DFT results

r2SCAN+rVV10 run on m-Hf0.5Zr0.5O2 (011) slab in vacuum (P21/c, 8 cation layers), 1 additional O incorporated as peroxide at each surface, cell area 38 Å², Hf and Zr on alternating atomic planes (remark: not checked against measurements) finished: average cation Bader charge in cation layer 7 (counted from the surface with the higher vacuum level) = 2.65 e, average cation Bader charge in cation layer 8 (counted from the surface with the higher vacuum level) = 2.60 e